Computed values

Calculations on conduction electrons in GeAsSe (space group Pnna) with HSE06 + SOC yield a Seebeck coefficient at 300 K (doping 1e+18 per cm³) of -532 μV/K, a Seebeck coefficient at 300 K (doping 1e+19 per cm³) of -337 μV/K, a Seebeck coefficient at 300 K (doping 1e+20 per cm³) of -169 μV/K and a Seebeck coefficient at 300 K (doping 1e+21 per cm³) of -51 μV/K. Calculations on the S 2p core level of Bi2In4S9 (space group P21/m) (reference: 2H-TaS2, in space group 194) with DFT (r2SCAN) yield a binding energy from the valence band top of 160.23 eV, a binding energy shift of -0.58 eV, an initial state part of the shift of -0.81 eV and a screening part of the shift of 0.23 eV.